Calculated properties

Hacac on Rh(211), Hacac: acetylacetone (enol) / r2SCAN+rVV10//rev-vdW-DF2 (remark: the same calculation in rev-vdW-DF2 missed its lab check; the slab's lower magnetic state isn't used) / adsorption energy (negative values indicate binding) -2.43 eV / formation energy (gas-phase references: CH₄, H₂O, H₂) 3.59 eV
Sb on Mo's site in free-standing monolayer 2H-MoTe2 / HSE (remark: may be a broken-symmetry spin state; such sites, shapes and spins missed their lab check) / total magnetic moment (spin only) in charge state 0 1 Bohr magnetons / total magnetic moment (spin only) in charge state -1 0.0 Bohr magnetons / total magnetic moment (spin only) in charge state -2 1 Bohr magnetons